{"compound": "amorphous In-Ga oxide (In:Ga = 1:2)", "system": "O atom (bonded to 2 Ga; 3.56 Å from the defect) at an O vacancy (charge 0; the missing O was bonded to 2 In and 1 Ga; nearest metals Ga at 1.5 Å, In at 1.8 Å, In at 2.3 Å, Ga at 3.4 Å and Ga at 3.4 Å)", "method": "LAK on r2SCAN geometries", "remark": "such values missed their lab check; a learned potential made the glass; the sign means little, as η is near 1", "C_Q(¹⁷O) [MHz]": -4.84}
{"compound": "gaseous Mn(NH2)(CO)3", "system": "name: amidotricarbonylmanganese", "method": "binary-encounter-Bethe (BEB) theory on Hartree-Fock orbitals with an ωB97M-V threshold", "remark": "not checked against measurements", "70 eV total electron ionisation (EI) cross-section [Å²]": 12.8, "100 eV total electron ionisation (EI) cross-section [Å²]": 13.3, "200 eV total electron ionisation (EI) cross-section [Å²]": 11.6, "500 eV total electron ionisation (EI) cross-section [Å²]": 7.44, "1000 eV total electron ionisation (EI) cross-section [Å²]": 4.68}